hexagonal HfTaN<sub>2</sub> (P-6m2, #187), selenium dopant on a nitrogen site, on 1 of 18 sublattice sites by PBEsol -> energy of substitution 5.83 eV
zincblende AlP (F-43m, #216), tellurium dopant on a phosphorus site, on 1 of 16 sublattice sites by PET-OMat-S (machine-learned potential) -> energy of substitution 0.88 eV
rhombohedral ordered In<sub>0.6</sub>Al<sub>0.4</sub>As (R3m, #160), magnesium dopant on an indium site (site 2 of 3), on 1 of 12 sublattice sites by PBEsol -> energy of substitution -0.05 eV
triclinic ordered BiSbSe<sub>0.5</sub>Te<sub>2.5</sub> (P-1, #2), magnesium dopant on a bismuth site, on 1 of 6 sublattice sites by TPSS (remark: doubtful: it includes the strain energy of another functional's geometry) -> energy of substitution -0.99 eV
tetragonal GeO<sub>2</sub>, phosphorus dopant on an oxygen site, on 1 of 16 sublattice sites by PBEsol -> energy of substitution 6.90 eV
Nb2Cr2CN (P4mm), Ta substituting for Nb (next to 4 C and 1 N), 1 in 8 by PBEsol -> energy of substitution -0.13 eV
monoclinic ordered Ta<sub>0.6</sub>Nb<sub>0.4</sub> (C2/m, #12), molybdenum dopant on a tantalum site (site 2 of 2), on 1 of 15 sublattice sites by LDA -> energy of substitution -0.27 eV
orthorhombic Li<sub>7</sub>Sn<sub>2</sub> (Cmmm, #65), cadmium dopant on a tin site (next to 14 Li), on 1 of 8 sublattice sites by PBEsol -> energy of substitution 1.49 eV